Computed values

alpha-SnO (P4/nmm, No. 129), vacancy–In complex (v_{O}–In_{Sn}), defect charge of -1
functional: DFT-r2SCAN
remark: such values missed their lab check, which had only other elements
ΔE_B(Sn 3d) relative to the perfect crystal (initial state, mean of 2 atoms 2.7 Å from the defect centre): -0.21 eV
initial-state chemical shift of the tin 3d binding energy for one atom 2.8 Å from the centre of the defect, referenced to the perfect lattice: -0.24 eV
initial-state ΔE_B(Sn 3d) w.r.t. perfect crystal (avg. of 2 atoms at r = 3.8 Å from defect center, lower-valued of 2 site types at this r): -0.22 eV
average initial-state Sn 3d core-level shift (CLS, binding-energy scale) from pristine bulk for 2 atoms in the shell 3.8 Å from the defect center, higher in value of the shell's 2 environments: -0.15 eV
ΔE_B(Sn 3d) relative to the perfect crystal (initial state, mean of 2 atoms 3.9 Å from the defect centre): -0.22 eV
ΔE_B(Sn 3d) relative to the perfect crystal (initial state, mean of 2 atoms 4.6 Å from the defect centre): -0.11 eV